Simulation summary

crystal, space group, case, functional, total magnetization for charge state q = -1 [μB], total magnetization for charge state q = -2 [μB]
HfO2, Pca21, Mg on Hf's site next to Ta on Hf's site, HSE06, 0, 1